First-principles data

- first transition state in the aqueous cleavage of the Si-Si bond of Si(OH)2-Si on an edge of a ten-atom cage cut from silicon and capped with H, as on a (100) face (a cluster model of silicon) by water (helped by NH3), 3 further explicit waters, etchant at 1 mol/L, associative path; at this point: Si-O forms and H transfer: B3LYP-D4/C-PCM Si–Si(leaving group) distance 2.380 Å, magnitude of the imaginary frequency ν‡ 707 cm^-1, length of the forming Si–O bond 1.904 Å, ∠(forming bond, bond to LG) 89 °
- first saddle point on the aqueous pathway for Si-Si bond cleavage in Si(SiH₃)F₂-SiH₃ (Si cluster model) by HF₂⁻, 2 further explicit waters, etchant at 1 mol/L, associative path; at this point: Si-F forms: B3LYP-D4/C-PCM Si–Si(leaving group) distance 2.338 Å, magnitude of the imaginary frequency ν‡ 78 cm^-1, length of the forming Si–F bond 2.251 Å, ∠(forming bond, bond to LG) 79 °
- transition state in the aqueous oxidation of the Si-Si bond of SiH(OSiH3)2-SiH3 (a cluster model of silicon's native oxide) by H2O2 with HCl, 3 further explicit waters, etchant at 1 mol/L, its parts already together, one-step oxidation; at this point: 2 Si-O bonds form, Si-Si breaks, O-O breaks and 3 H transfers: B3LYP-D4/C-PCM Si–Si(leaving group) distance 2.412 Å, magnitude of the imaginary frequency ν‡ 392 cm^-1, length of the forming Si–O bond 1.856 Å, ∠(forming bond, bond to LG) 76 °